According to self-consistent phonons (a learned potential corrected by r²SCAN, on DFT's structure as the potential relaxed it when warm), Pb₂Cd₃O₇ (space group No. 36) has a SCPH lattice vibrational free energy at 600 K (r2SCAN-corrected machine-learned force field) of -101.7 meV/atom, a V(600 K) from SCPH with an ML potential corrected to r²SCAN of 13.98 Å3/atom and an anharmonicity measure σ at 600 K from SCPH with an r2SCAN-corrected potential of 0.37.